Simulation summary

Crystal  System  Method  Mean Hf–O_phosphoryl distance [Å]  Average Hf–O_w bond distance [Å]  Number of H-bonds donated to outer-shell waters  Number of H-bonds accepted from outer-shell waters
[Hf(HPO4)(H2O)6]2+ (solvent: water)  dodecahedral, singlet, ligand bound by 2 phosphoryl O, protonated at phosphoryl O; ligand, in any protonation state: phosphate  B3LYP-D4/C-PCM with 12 explicit outer waters  2.188  2.241  13  4